Ca1 Mo2 O8 Pb1 (space group #164) was studied in DFT (r2SCAN), where its nearest-neighbour Mo–O distance equals 1.73 Å, its nearest-neighbour Ca–O distance equals 2.33 Å and its nearest-neighbour Pb–O distance equals 2.61 Å.

Ga4 In7 Sr3 (space group #12) was studied in DFT (r2SCAN), where its n(In 5s) per atom summed over filled states equals 1.2, its normalized first moment of the occupied In 5s projected density of states about EF equals -5.37 eV, its n(In 5p) per atom summed over filled states equals 2.1, its normalized first moment of the occupied In 5p projected density of states about EF equals -3.14 eV, its n(Ga 4s) per atom summed over filled states equals 1.2 and its normalized first moment of the occupied Ga 4s projected density of states about EF equals -6.24 eV.

Within DFT (r2SCAN), Mg3 Pt4 Ti1 (space group #51) is found to have a N(EF) of 0.36 per eV per atom.

Within r2SCAN+U shifted to the HSE06 gap, Fe1 O24 P6 Sb2 Ti3 (space group #146) is found to have a calculated absorption edge offset above Eg of 0.01 eV, a photon energy at which the direct absorption coefficient reaches 10 μm⁻¹ of 1.89 eV, a linear absorption coefficient (direct transitions, 589 nm) of 0.00 per μm and an ideal solar cell efficiency η (thickness L = 0.5 μm, direct absorption) of 9.2 %.

C10H28ClN5O11S (space group #5) was studied in r2SCAN+rVV10, where its size of the Cl NMR quadrupolar coupling CQ equals 4.60 MHz and its position of the highest-frequency peak in the chlorine NQR spectrum equals 2.31 MHz.

YCrO4F (space group C2/m) was studied in DFT (r2SCAN), where its bulk modulus B equals 76.4 GPa.

Cl3 I1 Tc1 (space group #9) was studied in r2SCAN+rVV10, where its electron effective mass for density of states calculations equals 8.7 m_e, its effective density of states in the conduction band at 300 K equals 6.5e+20 cm⁻³, its energy of the next same-spin conduction band above the lowest conduction band equals 0.01 eV, its mh* equals 5.1 m_e, its hole density-of-states effective mass equals 7.4 m_e and its effective density of states for holes at T = 300 K equals 5e+20 cm⁻³.

Within DFT (r2SCAN), ScPt4 (space group Imma) is found to have a real part of the dielectric constant at a wavelength of 633 nm of -6.4 and an ε″(633 nm) of 29.

Cr4 Ga1 V1 (space group #12) was studied in DFT (r2SCAN), where its n(V 3d) per atom summed over filled states equals 3.9, its normalized first moment of the occupied V 3d projected density of states about EF equals -1.44 eV, its n(Cr 3d) per atom summed over filled states equals 5.1, its normalized first moment of the occupied Cr 3d projected density of states about EF equals -1.93 eV, its n(Ga 4s) per atom summed over filled states equals 1.1 and its normalized first moment of the occupied Ga 4s projected density of states about EF equals -7.05 eV.

Within DFT (r2SCAN), Cr3 S4 (space group #227) is found to have an orbital-resolved DOS at EF for Cr 3d (eV⁻¹ per Cr atom) of 0.48 and an orbital-resolved DOS at EF for S 3p (eV⁻¹ per S atom) of 0.19.

Within hybrid DFT (HSE06), C12H13CsO9 (space group #2) is found to have a calculated minimum vertical gap between the valence and conduction bands of 5.61 eV and a calculated fundamental gap including spin–orbit effects of 5.57 eV.

Within r2SCAN+rVV10, La6 S3 Sb2 Si1 (space group #12) is found to have an average interband dielectric loss factor ε″ over the 800–2500 nm band of 4.7.